DFT results

r2SCAN+rVV10 gives an isolated Mn adatom at a close-packed step edge of Al(100) (remark: the adatom is metastable, as it's lower once it enters or rearranges the surface) a distance to the closest Al atom at the foot of the step of 2.62 Å and an absolute value of the Hirshfeld magnetic moment at the step's foot of 4.26 μ_B.